Relaxed structures from a DFT study of an O vacancy near the interface of SiO2 on Si0.5Ge0.5(001) strained to Si

They can include metastable forms and reference structures, such as a clean host or a free molecule. Learned potentials proposed many of the starting structures, and made any amorphous part.

A periodic cell (Ge44H6O68Si89, charge +2), relaxed in r2SCAN:
207
Lattice="10.8886 0 0 0 10.8886 0 0.5626 0.159 30.5215" pbc="T T T"
O 2.885 8.121 0.146
O 8.406 2.628 0.262
Si 4.392 4.124 0.633
Si 1.712 7.051 0.6
Si 3.951 9.286 0.634
Si 1.32 1.204 0.714
Si 9.144 9.063 0.742
Si 7.298 1.513 0.765
Si 9.474 3.743 0.846
Si 7.511 7.308 0.761
Si 2.811 5.363 1.889
Ge 5.637 8.189 1.949
Ge 5.727 2.767 2.039
Si 8.328 5.454 1.993
Ge 0.148 8.196 1.962
Si 2.815 10.835 2.006
Si 8.291 10.781 2.116
Ge 0.131 2.602 2.191
Ge 4.227 6.722 3.317
Ge 4.231 1.347 3.351
Si 1.552 4.047 3.411
Ge 9.729 6.749 3.425
Si 1.503 9.507 3.434
Si 7.036 4.114 3.468
Si 6.897 9.511 3.487
Ge 9.642 1.218 3.557
Si 2.893 8.13 4.745
Si 2.907 2.719 4.79
Si 8.339 2.716 4.849
Ge 5.576 5.382 4.838
Si 8.325 8.146 4.793
Ge 0.183 5.357 4.855
Ge 0.161 10.76 4.934
Ge 5.543 10.855 4.865
Ge 1.571 1.333 6.224
Ge 6.982 1.343 6.241
Si 4.214 4.026 6.243
Ge 1.587 6.769 6.214
Ge 6.997 6.775 6.222
Si 4.173 9.465 6.217
Si 9.679 4.02 6.254
Si 9.63 9.433 6.276
Si 2.888 5.372 7.637
Si 8.317 5.355 7.62
Ge 0.17 8.116 7.645
Ge 5.598 8.166 7.628
Si 2.857 10.799 7.63
Si 8.305 10.813 7.641
Ge 0.18 2.696 7.658
Ge 5.601 2.704 7.662
Ge 4.209 1.275 9.033
Si 1.573 4.027 9.047
Si 6.994 4.04 9.049
Ge 9.672 6.71 9.034
Si 1.531 9.475 9.049
Ge 9.656 1.298 9.052
Ge 4.225 6.76 9.051
Si 6.973 9.49 9.054
Si 2.916 2.687 10.434
Si 8.313 2.696 10.449
Si 8.325 8.117 10.395
Ge 11.059 5.322 10.452
Ge 5.62 5.369 10.462
Si 2.879 8.152 10.45
Ge 5.577 10.797 10.484
Ge 11.04 10.791 10.469
Ge 1.591 1.3 11.834
Ge 1.562 6.733 11.843
Si 9.617 9.433 11.814
Ge 6.95 1.338 11.874
Si 4.247 4.017 11.853
Si 9.666 4.004 11.854
Ge 7.03 6.752 11.864
Si 4.194 9.461 11.904
Ge 11.052 2.647 13.215
Si 2.909 5.328 13.24
Ge 10.991 8.083 13.205
Si 8.238 10.736 13.188
Si 8.38 5.372 13.269
Ge 5.626 8.119 13.282
Si 2.897 10.837 13.308
Ge 5.59 2.745 13.357
Ge 9.659 1.155 14.502
Si 1.505 9.405 14.543
Si 1.524 4.022 14.594
Si 7.097 4.052 14.713
Ge 4.27 6.671 14.73
Ge 9.663 6.747 14.741
Si 6.936 9.485 14.713
Ge 4.222 1.339 14.794
Si 8.463 2.603 15.95
Si 11.021 10.684 15.882
Si 2.843 8.141 15.966
Si 2.956 2.909 16.095
Ge 11.141 5.374 16.08
Si 8.335 8.207 16.097
Ge 5.635 10.855 16.209
Ge 6.096 5.558 16.329
O 1.149 0.858 16.613
Si 4.059 4.762 16.869
Si 10.144 3.583 17.241
Si 7.404 1.103 17.375
Si 1.807 6.612 17.384
Si 4.016 9.547 17.385
Si 9.525 9.718 17.381
Si 0.879 1.997 17.738
O 2.376 2.667 17.665
O 3.088 5.644 17.831
Ge 7.071 7.199 17.877
O 8.483 10.89 17.923
H 3.095 10.472 18.104
H 9.711 3.979 18.593
O 10.07 8.953 18.724
O 6.961 1.986 18.758
O 1.197 7.212 18.759
Si 5.386 8.53 18.926
O 0.408 1.238 19.085
Si 10.763 7.721 19.522
Si 6.813 3.262 19.639
O 7.781 4.486 19.589
O 9.736 6.452 19.618
O 5.998 9.857 19.703
Si 8.159 6.125 19.779
O 4.823 7.532 20.096
O 5.584 3.33 20.592
Si 10.914 1.335 20.655
O 9.299 1.257 20.952
O 11.203 8.254 20.972
O 4.682 0.891 21.076
O 0.565 2.76 21.154
Si 5.653 10.483 21.166
O 7.774 6.422 21.315
O 0.694 10.921 21.355
O 3.147 3 21.45
Si 4.612 2.413 21.605
Si 4.589 7.754 21.696
O 7.03 0.133 21.793
O 1.584 5.088 21.875
Si 10.958 9.535 21.935
O 3.066 7.359 22.025
O 4.92 9.317 22.02
O 9.342 9.739 22.022
Si 8.6 0.287 22.083
Si 1.702 3.469 22.054
O 5.557 6.8 22.555
Si 2.337 6.16 22.835
Si 7.031 6.182 22.755
O 5.263 2.585 23.058
O 6.979 4.585 23.069
O 0.73 9.265 23.365
O 8.787 0.932 23.535
O 1.456 2.934 23.546
O 3.466 5.282 23.593
O 1.355 6.78 23.938
Si 6.206 3.503 24.023
O 7.74 6.966 23.957
H 1.89 3.326 24.315
Si 0.671 8.126 24.514
O 7.188 2.523 24.831
O 10.04 7.763 24.824
Si 8.103 1.189 24.98
O 5.313 4.309 25.093
Si 3.911 5.109 25.136
Si 8.619 7.22 25.299
O 7.21 10.78 25.398
O 2.732 4.193 25.775
O 4.076 6.547 25.829
O 1.397 8.662 25.825
O 9.307 1.467 26.01
O 8.758 5.803 26.076
O 7.982 8.368 26.245
O 5.459 8.812 26.186
Si 6.891 9.553 26.43
H 2.885 10.616 26.436
O 0.774 2.656 26.646
Si 4.58 7.647 26.917
Si 2.197 9.448 26.994
Si 10.173 2.215 27.15
Si 2.045 3.546 27.099
O 9.397 3.594 27.525
Si 9.002 5.169 27.551
O 3.294 8.38 27.572
O 3.15 2.616 27.813
O 5.308 4.16 27.911
O 6.914 10.189 27.918
O 5.465 6.835 28.01
O 1.638 4.765 28.064
O 1.151 9.94 28.124
O 10.207 6.021 28.249
O 5.4 1.457 28.267
O 10.361 1.141 28.352
O 7.63 5.322 28.378
Si 4.587 2.829 28.518
Si 6.043 5.443 28.61
Si 6.17 0.234 29.009
Si 0.621 5.505 29.074
Si 11.024 10.741 29.097
O 9.914 9.707 29.684
O 1.453 6.688 29.793
O 5.117 10.202 29.832
H 7.763 7.243 29.854
O 7.27 0.901 29.977
O 4.42 3.135 30.102
O 10.969 4.423 30.137
H 2.462 2.227 30.209
O 5.747 5.383 30.21
O 0.898 0.327 30.437

A periodic cell (Ge44H6O68Si89), relaxed in r2SCAN:
207
Lattice="10.8886 0 0 0 10.8886 0 0.5626 0.159 30.5215" pbc="T T T"
O 2.875 8.136 0.129
O 8.397 2.639 0.254
Si 4.391 4.151 0.643
Si 1.702 7.069 0.596
Si 3.945 9.3 0.616
Si 1.31 1.212 0.717
Si 7.503 7.314 0.747
Si 9.133 9.077 0.723
Si 7.288 1.527 0.764
Si 9.465 3.751 0.845
Si 2.793 5.376 1.88
Ge 5.623 8.191 1.93
Ge 5.713 2.771 2.035
Si 8.312 5.459 1.987
Ge 0.13 8.204 1.952
Si 2.803 10.834 1.999
Si 8.274 10.785 2.103
Ge 0.115 2.605 2.19
Ge 4.219 1.345 3.343
Ge 4.209 6.726 3.304
Si 1.538 4.051 3.402
Ge 9.715 6.75 3.417
Si 1.487 9.504 3.427
Ge 9.624 1.213 3.548
Si 7.02 4.111 3.462
Si 6.881 9.509 3.472
Si 2.869 8.12 4.737
Si 2.887 2.712 4.777
Si 8.314 2.703 4.841
Ge 0.163 5.349 4.848
Ge 5.541 5.366 4.819
Si 8.299 8.136 4.782
Ge 0.136 10.749 4.924
Ge 5.524 10.844 4.856
Ge 1.549 1.324 6.202
Ge 6.96 1.327 6.237
Si 4.186 4.011 6.239
Si 9.657 4.002 6.24
Ge 6.961 6.75 6.191
Ge 1.566 6.756 6.214
Si 4.151 9.448 6.204
Si 9.604 9.419 6.266
Ge 0.151 2.668 7.639
Si 2.851 5.343 7.641
Si 8.275 5.33 7.589
Ge 5.564 8.123 7.602
Ge 11.023 8.096 7.637
Si 2.826 10.785 7.602
Si 8.274 10.788 7.639
Ge 5.572 2.685 7.654
Ge 4.177 1.248 9.01
Ge 9.639 1.27 9.043
Si 1.517 3.998 9.048
Si 6.975 4.013 9.041
Ge 4.197 6.726 9.045
Ge 9.612 6.683 9
Si 6.94 9.43 9.026
Si 1.499 9.467 9.025
Si 2.874 2.648 10.414
Si 8.293 2.654 10.441
Ge 10.95 5.281 10.426
Si 2.824 8.124 10.414
Si 8.296 8.08 10.397
Ge 5.518 10.712 10.424
Ge 5.61 5.344 10.458
Ge 11.009 10.758 10.472
Ge 6.94 1.204 11.771
Ge 1.56 1.263 11.839
Si 4.214 3.978 11.806
Ge 1.436 6.73 11.757
Si 9.597 9.384 11.831
Si 9.597 3.974 11.896
Ge 7.02 6.724 11.887
Si 4.149 9.399 11.879
Si 2.814 5.36 13.076
Ge 5.584 2.58 13.184
Ge 11.042 2.638 13.223
Si 8.219 10.678 13.195
Ge 10.926 8.025 13.261
Ge 5.573 8.075 13.269
Si 2.831 10.74 13.298
Si 8.304 5.326 13.364
Ge 9.634 1.142 14.494
Si 1.545 4.068 14.52
Si 6.95 3.884 14.64
Ge 4.162 6.608 14.569
Si 1.451 9.334 14.621
Ge 4.193 1.258 14.679
Si 6.894 9.425 14.72
Ge 9.642 6.69 14.878
Ge 5.02 4.666 15.79
Si 8.452 2.602 15.931
Si 3.165 3.047 15.86
Si 10.935 10.661 15.922
Si 2.9 8.075 15.978
Ge 0.418 5.37 16.168
Si 8.133 8.074 16.209
Ge 5.648 10.898 16.161
O 1.112 0.794 16.648
Si 10.181 3.576 17.205
Si 4.038 9.588 17.331
Si 7.31 1.246 17.428
O 2.516 2.766 17.392
Si 9.343 9.721 17.416
Si 2.1 6.552 17.547
Si 1.029 2.073 17.641
H 3.034 10.499 17.947
Si 5.082 5.397 17.973
O 8.359 10.954 17.971
Ge 6.832 7.144 18.076
O 3.451 5.814 18.191
O 6.705 2.274 18.578
H 9.696 3.93 18.555
O 10.067 8.988 18.699
O 1.232 7.22 18.759
Si 5.364 8.707 18.998
O 0.699 1.454 19.11
Si 6.327 3.73 19.263
O 9.722 6.475 19.542
Si 10.76 7.729 19.469
O 7.727 4.538 19.597
Si 8.147 6.116 19.802
O 5.918 10.053 19.76
O 4.72 7.75 20.176
Si 11.034 1.417 20.629
O 5.598 3.396 20.661
O 9.416 1.294 20.877
O 11.189 8.281 20.929
O 4.651 0.976 21.255
O 0.584 2.824 21.269
Si 5.672 10.621 21.256
O 0.767 10.948 21.294
O 7.905 6.462 21.378
O 3.162 3.085 21.557
Si 4.66 2.543 21.656
O 7.09 0.262 21.791
Si 4.636 7.884 21.787
O 1.633 5.19 21.919
Si 10.982 9.581 21.869
Si 8.668 0.399 22.022
O 9.378 9.829 22.006
Si 1.725 3.562 22.125
O 3.123 7.49 22.187
O 5.043 9.417 22.158
O 5.624 6.859 22.544
Si 7.106 6.256 22.769
Si 2.384 6.241 22.898
O 5.267 2.708 23.145
O 7.053 4.684 23.176
O 0.742 9.289 23.31
O 8.846 1.038 23.495
O 1.439 3.096 23.639
O 3.51 5.344 23.646
O 1.38 6.825 24.011
O 7.79 7.085 23.974
Si 6.255 3.589 24.071
H 1.948 3.457 24.372
Si 0.712 8.209 24.506
Si 8.146 1.243 24.935
O 7.228 2.578 24.87
O 10.099 7.86 24.918
O 5.378 4.395 25.171
Si 3.963 5.162 25.178
Si 8.661 7.298 25.315
O 7.261 10.818 25.358
O 2.788 4.237 25.821
O 1.487 8.817 25.765
O 4.082 6.606 25.874
O 9.343 1.484 25.993
O 8.78 5.864 26.075
O 5.487 8.863 26.185
O 8.009 8.422 26.285
Si 6.921 9.613 26.407
H 2.939 10.74 26.527
O 0.788 2.695 26.646
Si 4.601 7.714 26.934
Si 2.235 9.542 26.995
Si 10.183 2.248 27.132
Si 2.052 3.585 27.107
O 9.401 3.627 27.502
Si 8.996 5.201 27.536
O 3.32 8.465 27.582
O 3.128 2.641 27.847
O 5.268 4.213 27.93
O 6.917 10.262 27.891
O 5.472 6.895 28.042
O 1.623 4.8 28.066
O 1.144 9.977 28.111
O 10.364 1.182 28.349
O 5.39 1.504 28.273
O 10.184 6.046 28.272
O 7.612 5.333 28.352
Si 4.571 2.868 28.532
Si 6.033 5.484 28.616
Si 6.16 0.27 28.997
Si 0.604 5.527 29.081
Si 11.016 10.772 29.085
O 9.905 9.732 29.666
O 1.436 6.714 29.79
H 7.763 7.248 29.838
O 5.112 10.222 29.812
O 7.26 0.924 29.972
O 4.41 3.163 30.116
O 10.967 4.436 30.141
H 2.462 2.232 30.217
O 5.756 5.406 30.219
O 0.885 0.344 30.431

A periodic cell (Ge44H6O68Si89, charge +1, net moment 1 μB), relaxed in r2SCAN:
207
Lattice="10.8886 0 0 0 10.8886 0 0.5626 0.159 30.5215" pbc="T T T"
O 2.893 8.138 0.142
O 8.412 2.642 0.258
Si 4.423 4.13 0.603
Si 1.721 7.06 0.578
Si 3.968 9.299 0.619
Si 1.346 1.21 0.691
Si 7.313 1.514 0.749
Si 9.171 9.081 0.735
Si 9.482 3.761 0.832
Si 7.532 7.322 0.758
Si 2.836 5.374 1.872
Ge 5.655 8.205 1.945
Ge 5.745 2.777 2.034
Si 8.345 5.471 2.003
Ge 0.168 8.209 1.965
Si 2.839 10.852 2.004
Si 8.316 10.798 2.119
Ge 0.147 2.611 2.171
Ge 4.242 6.741 3.306
Ge 4.251 1.367 3.354
Si 1.571 4.059 3.394
Ge 9.749 6.769 3.432
Si 1.524 9.525 3.429
Si 7.049 4.129 3.464
Si 6.916 9.529 3.483
Ge 9.66 1.246 3.553
Si 2.927 2.743 4.803
Ge 5.596 5.413 4.842
Si 2.914 8.151 4.759
Si 8.345 8.171 4.81
Si 8.356 2.741 4.866
Ge 0.213 5.374 4.861
Ge 0.182 10.787 4.939
Ge 5.57 10.879 4.875
Ge 1.587 1.357 6.233
Si 4.239 4.062 6.248
Ge 1.61 6.788 6.228
Ge 7.014 6.8 6.232
Si 4.198 9.491 6.225
Ge 7.002 1.368 6.257
Si 9.705 4.046 6.263
Si 9.652 9.465 6.285
Si 8.347 5.389 7.641
Si 2.885 10.832 7.65
Ge 0.201 2.722 7.687
Ge 5.631 2.751 7.683
Si 2.917 5.4 7.673
Ge 0.194 8.147 7.666
Ge 5.618 8.192 7.655
Si 8.332 10.847 7.673
Ge 4.224 1.336 9.036
Ge 9.68 1.332 9.09
Si 1.593 4.056 9.078
Si 7.037 4.075 9.08
Ge 9.695 6.745 9.053
Ge 4.253 6.79 9.085
Si 1.558 9.506 9.067
Si 6.99 9.526 9.075
Si 8.346 8.149 10.428
Si 2.932 2.718 10.487
Si 8.362 2.745 10.515
Ge 0.196 5.366 10.49
Ge 5.657 5.398 10.507
Si 2.901 8.189 10.491
Ge 11.077 10.826 10.508
Ge 5.593 10.871 10.484
Si 9.65 9.462 11.842
Ge 1.612 1.327 11.898
Ge 6.955 1.395 11.895
Si 4.269 4.053 11.896
Si 9.732 4.05 11.934
Ge 1.59 6.76 11.883
Ge 7.064 6.791 11.904
Si 4.212 9.551 11.899
Ge 5.629 8.21 13.24
Si 8.271 10.799 13.185
Ge 0.26 2.711 13.334
Si 2.961 5.39 13.3
Si 8.413 5.41 13.342
Ge 11.015 8.106 13.255
Ge 5.607 2.78 13.414
Si 2.906 10.86 13.391
Ge 9.65 1.229 14.527
Si 1.502 9.407 14.639
Si 1.691 4.048 14.738
Ge 4.314 6.816 14.671
Si 6.971 9.527 14.669
Si 7.077 4.133 14.772
Ge 9.726 6.77 14.824
Ge 4.219 1.383 14.871
Si 10.967 10.721 15.919
Si 8.424 2.639 15.992
Si 2.856 8.107 16.044
Si 8.332 8.267 16.093
Ge 0.329 5.358 16.169
Ge 5.857 5.673 16.162
Ge 5.67 10.851 16.18
Si 3.135 2.976 16.353
O 1.107 0.924 16.581
Si 10.098 3.607 17.297
Si 7.299 1.188 17.439
Si 4.018 9.6 17.377
Si 9.452 9.793 17.435
Si 1.957 6.49 17.512
Si 4.425 4.502 17.556
Ge 6.981 7.216 17.734
Si 0.824 2.002 17.763
O 2.326 2.639 17.794
H 3.094 10.572 18.027
O 8.408 10.967 17.982
O 3.208 5.558 18.058
O 6.622 2.114 18.617
H 9.614 3.988 18.638
O 10.039 8.939 18.709
O 1.155 7.143 18.771
Si 5.394 8.558 18.889
O 11.216 1.173 19.06
Si 6.063 3.573 19.134
O 7.378 4.551 19.337
O 9.593 6.387 19.441
Si 10.659 7.626 19.458
Si 7.988 6.054 19.611
O 6.034 9.829 19.727
O 4.824 7.511 20.026
Si 10.851 1.211 20.635
O 5.391 3.364 20.584
O 9.253 1.099 20.941
O 11.054 8.097 20.953
O 4.696 0.852 21.089
O 0.501 2.617 21.194
O 7.732 6.367 21.195
Si 5.632 10.435 21.185
O 0.649 10.769 21.271
Si 4.602 2.386 21.602
O 3.06 2.797 21.639
Si 4.563 7.696 21.624
O 1.562 4.965 21.862
O 3.046 7.239 21.936
Si 10.904 9.407 21.892
O 6.99 10.873 21.921
O 4.829 9.262 21.978
Si 8.565 0.19 22.108
Si 1.615 3.343 22.106
O 9.309 9.639 22.104
O 5.55 6.772 22.503
Si 7.034 6.15 22.649
Si 2.334 6.056 22.778
O 5.294 2.54 23.057
O 6.993 4.577 23.052
O 0.758 9.156 23.293
O 8.807 0.893 23.536
O 1.249 2.943 23.624
O 3.48 5.215 23.557
O 1.381 6.688 23.912
O 7.768 6.949 23.852
Si 6.23 3.483 23.981
H 1.766 3.305 24.351
Si 0.694 8.043 24.457
O 7.23 2.535 24.824
O 10.068 7.696 24.808
Si 8.122 1.192 24.96
O 5.336 4.278 25.076
Si 3.941 5.081 25.092
Si 8.612 7.191 25.209
O 7.213 10.8 25.414
O 2.761 4.199 25.785
O 4.11 6.53 25.78
O 1.415 8.609 25.77
O 9.33 1.455 26.003
O 8.725 5.787 26.03
O 7.979 8.349 26.16
O 5.462 8.817 26.177
Si 6.907 9.541 26.396
H 2.884 10.578 26.39
O 0.803 2.66 26.658
Si 4.589 7.628 26.872
Si 2.196 9.404 26.935
Si 10.193 2.215 27.127
Si 2.081 3.545 27.096
O 9.413 3.594 27.505
Si 9.016 5.171 27.498
O 3.294 8.347 27.536
O 3.184 2.607 27.811
O 5.358 4.144 27.897
O 6.944 10.146 27.91
O 5.474 6.822 27.98
O 1.681 4.749 28.091
O 1.145 9.909 28.069
O 5.443 1.444 28.249
O 10.241 6.02 28.178
O 10.387 1.146 28.343
O 7.666 5.339 28.37
Si 4.63 2.817 28.495
Si 6.074 5.443 28.578
Si 6.207 0.213 28.983
Si 0.632 5.516 29.042
Si 11.059 10.736 29.056
O 9.947 9.721 29.683
O 1.45 6.706 29.777
O 5.14 10.206 29.82
H 7.793 7.247 29.852
O 7.299 0.884 29.968
O 4.467 3.125 30.085
O 10.952 4.462 30.121
H 2.498 2.264 30.22
O 5.774 5.389 30.184
O 0.974 0.317 30.381

A periodic cell (Ge44H6O68Si89, charge +2), relaxed in HSE06:
207
Lattice="10.8886 0 0 0 10.8886 0 0.5626 0.159 30.5215" pbc="T T T"
O 2.889 8.114 0.164
O 8.397 2.629 0.283
Si 4.399 4.13 0.638
Si 1.718 7.044 0.612
Si 3.952 9.278 0.65
Si 1.327 1.186 0.72
Si 7.295 1.51 0.778
Si 7.522 7.304 0.782
Si 9.151 9.065 0.753
Si 9.468 3.739 0.862
Si 2.821 5.366 1.899
Ge 5.72 2.761 2.047
Si 8.327 5.449 2.014
Ge 0.149 8.19 1.971
Ge 5.642 8.183 1.959
Si 2.808 10.817 2.022
Si 8.29 10.778 2.124
Ge 0.135 2.593 2.192
Ge 4.23 6.721 3.329
Ge 4.224 1.341 3.357
Si 1.557 4.042 3.411
Ge 9.729 6.747 3.435
Si 1.501 9.495 3.45
Si 7.031 4.11 3.477
Si 6.899 9.508 3.493
Ge 9.642 1.215 3.562
Si 2.905 2.715 4.794
Ge 5.573 5.377 4.846
Si 2.893 8.125 4.755
Si 8.323 8.145 4.798
Si 8.336 2.713 4.851
Ge 0.185 5.349 4.856
Ge 0.157 10.755 4.941
Ge 5.54 10.851 4.868
Ge 1.57 1.329 6.228
Ge 6.981 1.338 6.242
Si 4.208 4.021 6.247
Ge 1.586 6.761 6.219
Ge 6.995 6.772 6.225
Si 4.17 9.461 6.221
Si 9.676 4.016 6.253
Si 9.624 9.429 6.281
Si 8.316 5.35 7.618
Si 2.885 5.365 7.641
Ge 0.166 8.111 7.643
Ge 5.595 8.163 7.628
Si 2.854 10.793 7.631
Si 8.301 10.808 7.642
Ge 0.175 2.692 7.656
Ge 5.597 2.699 7.66
Ge 4.207 1.27 9.032
Si 1.569 4.022 9.046
Si 6.991 4.035 9.044
Ge 9.667 6.705 9.032
Ge 4.219 6.757 9.05
Si 1.527 9.469 9.046
Ge 9.65 1.296 9.05
Si 6.97 9.487 9.054
Si 2.911 2.684 10.428
Si 8.306 2.693 10.444
Ge 11.055 5.32 10.449
Si 2.872 8.149 10.448
Si 8.319 8.113 10.391
Ge 5.617 5.364 10.454
Ge 5.574 10.792 10.482
Ge 11.035 10.786 10.461
Ge 1.587 1.295 11.824
Si 4.24 4.014 11.843
Si 9.655 4.003 11.843
Ge 1.555 6.732 11.841
Si 9.611 9.43 11.807
Ge 6.946 1.335 11.872
Ge 7.024 6.747 11.857
Si 4.187 9.456 11.9
Ge 11.04 2.643 13.195
Si 2.905 5.321 13.229
Ge 10.983 8.086 13.201
Si 8.233 10.727 13.181
Ge 5.582 2.743 13.346
Si 8.373 5.368 13.259
Ge 5.617 8.112 13.274
Si 2.891 10.834 13.298
Ge 9.656 1.151 14.49
Si 1.502 9.409 14.538
Si 1.51 4.018 14.569
Si 7.089 4.051 14.7
Ge 4.26 6.664 14.722
Ge 9.65 6.747 14.729
Si 6.926 9.48 14.702
Ge 4.213 1.335 14.784
Si 8.459 2.603 15.927
Si 11.016 10.685 15.875
Si 2.838 8.142 15.956
Si 2.934 2.906 16.067
Ge 11.137 5.374 16.051
Si 8.313 8.199 16.087
Ge 5.628 10.851 16.197
Ge 6.092 5.548 16.326
O 1.137 0.846 16.629
Si 4.035 4.774 16.821
Si 10.14 3.585 17.209
Si 7.403 1.104 17.352
Si 1.798 6.611 17.362
Si 4.014 9.542 17.378
Si 9.51 9.712 17.355
O 2.369 2.675 17.639
Si 0.873 2.007 17.729
O 3.079 5.644 17.803
Ge 7.061 7.192 17.878
O 8.479 10.89 17.894
H 3.093 10.468 18.09
H 9.698 3.998 18.552
O 6.965 1.997 18.727
O 1.181 7.205 18.734
O 10.057 8.939 18.688
Si 5.376 8.53 18.93
O 0.403 1.285 19.092
Si 10.755 7.724 19.499
Si 6.826 3.252 19.632
O 7.788 4.476 19.582
O 9.731 6.457 19.619
O 5.979 9.86 19.699
Si 8.161 6.115 19.78
O 4.824 7.538 20.106
O 5.599 3.31 20.582
Si 10.92 1.36 20.663
O 11.205 8.279 20.936
O 9.309 1.286 20.971
O 4.679 0.889 21.087
O 0.58 2.774 21.174
Si 5.655 10.486 21.164
O 7.779 6.399 21.316
O 0.698 10.936 21.34
O 3.163 3.012 21.452
Si 4.622 2.413 21.604
Si 4.605 7.76 21.707
O 7.039 0.142 21.763
O 1.603 5.094 21.894
Si 10.959 9.55 21.908
O 3.086 7.362 22.041
O 4.937 9.322 22.027
O 9.347 9.755 21.996
Si 8.602 0.297 22.078
Si 1.723 3.476 22.067
O 5.584 6.818 22.564
Si 7.051 6.186 22.765
Si 2.348 6.172 22.851
O 5.277 2.591 23.051
O 6.978 4.598 23.099
O 0.721 9.271 23.337
O 8.769 0.915 23.542
O 1.489 2.934 23.554
O 3.469 5.3 23.618
O 1.353 6.801 23.933
O 7.787 6.972 23.947
Si 6.204 3.503 24.033
H 1.906 3.333 24.325
Si 0.682 8.154 24.505
O 7.186 2.521 24.831
O 10.062 7.796 24.86
Si 8.097 1.188 24.987
O 5.296 4.285 25.103
Si 3.91 5.106 25.156
Si 8.64 7.237 25.304
O 7.203 10.789 25.421
O 2.72 4.202 25.788
O 1.441 8.718 25.781
O 4.092 6.536 25.852
O 9.309 1.476 26.002
O 8.78 5.822 26.079
O 7.978 8.378 26.238
O 5.46 8.807 26.207
Si 6.887 9.556 26.445
H 2.916 10.643 26.488
O 0.778 2.651 26.659
Si 4.579 7.643 26.935
Si 2.208 9.463 26.994
Si 10.172 2.215 27.148
Si 2.044 3.544 27.11
O 9.4 3.598 27.515
Si 9.012 5.174 27.549
O 3.285 8.376 27.569
O 3.159 2.623 27.815
O 5.325 4.156 27.922
O 6.902 10.189 27.932
O 5.456 6.831 28.032
O 1.632 4.749 28.085
O 1.13 9.93 28.105
O 10.352 1.132 28.341
O 5.395 1.459 28.294
O 10.215 6.015 28.256
O 7.635 5.334 28.365
Si 4.591 2.836 28.529
Si 6.052 5.442 28.617
Si 6.165 0.233 29.028
Si 0.62 5.498 29.09
Si 11.022 10.736 29.088
O 9.921 9.709 29.698
O 1.46 6.671 29.81
H 7.784 7.225 29.877
O 5.118 10.205 29.856
O 7.267 0.898 29.992
O 4.407 3.159 30.104
H 2.511 2.204 30.241
O 10.954 4.43 30.154
O 5.771 5.375 30.217
O 0.913 0.331 30.411
